Calculated properties

- solid B3N3H12 (SMILES [BH2-]1[NH2+][BH2-][NH2+][BH2-][NH2+]1), molecular crystal, space group Pbcm, 4 formula units per primitive cell: rev-vdW-DF2 ρ 1.002 g/cm3, length of the shortest crystallographic axis 4.341 angstrom, lattice constant along the cell axis of intermediate length 11.004 angstrom, longest cell axis length 12.010 angstrom, lowest optical phonon frequency at Γ 22 cm⁻¹
- yttrium-doped wurtzite Al0.67Sc0.33N (16.7% of cation sites), (0001) thin film under 0% biaxial strain, one quasirandom Al24Sc16Y8N48 supercell: r2SCAN+rVV10 mass density 3.787 g/cm3, effective polar-mode frequency perpendicular to the c-axis 555 cm⁻¹, effective frequency of polar phonons polarized along c 417 cm⁻¹
- Ni2Al3 intermetallic (space group P-3m1), randomly placed Al atoms on Ni sites, concentration 8% on the nickel sublattice, 3.0 per 100 sites overall: PBEsol ρ 4.67 g/cm3, volumetric strain with respect to the ideal crystal with an equal number of sites (error bar of at least 0.5 percentage points) 2.2 %
- La- and Nb-codoped o-ZrO2 (Pca2₁), La at 3.12% and Nb at 3.12% of the cation sublattice, fully relaxed Zr30LaNbO64 supercell, one special quasi-random structure: r2SCAN+rVV10 mass density 6.057 g/cm3, effective frequency of the polar lattice vibrations 297 cm⁻¹
- solid Zr2(C8H14NO2)2(OiPr)6 (C8H14NO2 has SMILES COCCN=C(C)C=C(C)[O-]), molecular solid, P-1, 1 f.u. per primitive cell: rev-vdW-DF2 ρ 1.377 g/cm3
- tetragonal (P42/nmc) HfO2, clamped to the polar phase's (001) plane at -1% biaxial strain, in its own lowest orientation: r2SCAN+rVV10 mass density 10.723 g/cm3, effective frequency of the polar lattice vibrations 170 cm⁻¹
- Ru2Al3 (space group I4/mmm), randomly placed Ru vacancies, 12.0 per 100 lattice sites, or 30% of the Ru sites: PBEsol ρ 5.60 g/cm3, volumetric strain with respect to the ideal crystal with an equal number of sites (error bar of at least 0.5 percentage points) -2.1 %
- Pca2₁ Hf0.5Zr0.5O2 with 3.12% Ca on cation sites, compensated by vacancies on 1.56% of O sites, (111) thin film under -1% biaxial strain, one quasirandom Zr16Hf15CaO63 supercell: r2SCAN+rVV10 mass density 8.076 g/cm3, effective frequency of the polar lattice vibrations 311 cm⁻¹
- gadolinium-doped wurtzite AlN (16.7% of cation sites), (0001) thin film under -2% biaxial strain, one quasirandom Al40Gd8N48 supercell: r2SCAN+rVV10 mass density 4.638 g/cm3, effective polar-mode frequency perpendicular to the c-axis 608 cm⁻¹, effective frequency of polar phonons polarized along c 545 cm⁻¹
- solid Ba(diglyme)(C2H12B2N)2 (C2H12B2N has SMILES [BH3-][N+]([BH3-])(C)C), molecular crystal, space group Pnma, 4 formula units per primitive cell, hypothetical packing copied from the Ca analogue: rev-vdW-DF2 ρ 1.274 g/cm3, length of the shortest crystallographic axis 10.350 angstrom, lattice constant along the cell axis of intermediate length 11.113 angstrom, longest cell axis length 18.807 angstrom
- ScAl intermetallic (space group Pm-3m), randomly placed Sc atoms on Al sites, concentration 12% on the aluminum sublattice, 6.1 per 100 sites overall: PBEsol ρ 3.17 g/cm3, volumetric strain with respect to the ideal crystal with an equal number of sites (error bar of at least 0.5 percentage points) 3.3 %
- wurtzite Al0.67Sc0.33N with Y on 16.7% of the cation sites, stress-free, one quasi-random Al24Sc16Y8N48 cell: r2SCAN+rVV10 mass density 3.788 g/cm3, effective polar-mode frequency perpendicular to the c-axis 555 cm⁻¹, effective frequency of polar phonons polarized along c 417 cm⁻¹